We ran r2SCAN+rVV10 on the polar Pca2₁ phase of Hf0.5Zr0.5O2 with 3.12 cat.% Ca and compensating vacancies on 1.56% of O sites ((111) layer strained biaxially by -3%, random alloy modelled by a single Zr16Hf15CaO63 SQS, no domain walls, long axis as 1 and polarization direction as 3, fluorite taken as the nonpolar reference) (remark: not checked against measurements) and found that its elastic stiffness coefficient c44 (Voigt notation) is 89 GPa, its elastic stiffness coefficient c55 (Voigt notation) is 91 GPa and its elastic stiffness coefficient c66 (Voigt notation) is 126 GPa.
When polar orthorhombic (Pca21) Hf0.5Zr0.5O2 ((001) layer strained biaxially by 0%, random alloy modelled by a single Hf16Zr16O64 SQS, no domain walls, long axis as 1 and polarization direction as 3, fluorite taken as the nonpolar reference) is calculated with DFT-r2SCAN (remark: not checked against measurements), the elastic stiffness coefficient c44 (Voigt notation) is 92 GPa, the elastic stiffness coefficient c55 (Voigt notation) is 89 GPa and the elastic stiffness coefficient c66 (Voigt notation) is 130 GPa.
We ran DFT (LDA) on V-substituted orthorhombic Pca2_1 HfO2 (V on 12.5% of cation sites) compensated by vacancies on 3.12% of cation sites (fully relaxed (zero stress), one Hf27V4O64 SQS realization, single ferroelectric domain, Voigt axes 1 ∥ long lattice vector and 3 ∥ P counted from fluorite) (remark: not checked against measurements) and found that its elastic stiffness coefficient c44 (Voigt notation) is 73 GPa, its elastic stiffness coefficient c55 (Voigt notation) is 56 GPa and its elastic stiffness coefficient c66 (Voigt notation) is 99 GPa.
When Pca2₁ ZrO2 with 3.12% Sc on cation sites and 1.56% Cl on anion sites (fully relaxed (zero stress), one Zr31ScO63Cl SQS realization, single ferroelectric domain, Voigt axes 1 ∥ long lattice vector and 3 ∥ P counted from fluorite) is calculated with DFT (LDA) (remark: not checked against measurements), the elastic stiffness coefficient c44 (Voigt notation) is 84 GPa, the elastic stiffness coefficient c55 (Voigt notation) is 92 GPa and the elastic stiffness coefficient c66 (Voigt notation) is 127 GPa.
When Hf0.5Zr0.5O2:Ti (Pca2₁, Ti on 6.25% of cation sites) ((001) layer strained biaxially by -2%, random alloy modelled by a single Hf15Zr15Ti2O64 SQS, no domain walls, long axis as 1 and polarization direction as 3, fluorite taken as the nonpolar reference) is calculated with DFT (LDA) (remark: not checked against measurements), the elastic stiffness coefficient c44 (Voigt notation) is 92 GPa, the elastic stiffness coefficient c55 (Voigt notation) is 105 GPa and the elastic stiffness coefficient c66 (Voigt notation) is 154 GPa.
When the polar Pca2₁ phase of ZrO2 with 6.25 cat.% Ba and compensating vacancies on 3.12% of O sites ((001) layer strained biaxially by 0%, random alloy modelled by a single Zr30Ba2O62 SQS, no domain walls, long axis as 1 and polarization direction as 3, fluorite taken as the nonpolar reference) is calculated with DFT (LDA) (remark: not checked against measurements), the elastic stiffness coefficient c44 (Voigt notation) is 82 GPa, the elastic stiffness coefficient c55 (Voigt notation) is 79 GPa and the elastic stiffness coefficient c66 (Voigt notation) is 102 GPa.
When Al/Nb co-substituted Pca2₁ HfO2 (Al on 12.5% of cation sites, Nb on 12.5% of cation sites) (fully relaxed (zero stress), one Hf24Al4Nb4O64 SQS realization, single ferroelectric domain, Voigt axes 1 ∥ long lattice vector and 3 ∥ P counted from fluorite) is calculated with DFT-PBEsol (remark: not checked against measurements), the elastic stiffness coefficient c44 (Voigt notation) is 72 GPa, the elastic stiffness coefficient c55 (Voigt notation) is 45 GPa and the elastic stiffness coefficient c66 (Voigt notation) is 93 GPa.
We ran DFT-r2SCAN on polar orthorhombic (Pca21) ZrO2 ((001) film, -3% biaxial strain, single domain, axis 1 = long axis, axis 3 ∥ P (fluorite reference)) (remark: not checked against measurements) and found that its elastic stiffness coefficient c44 (Voigt notation) is 92 GPa, its elastic stiffness coefficient c55 (Voigt notation) is 104 GPa and its elastic stiffness coefficient c66 (Voigt notation) is 153 GPa.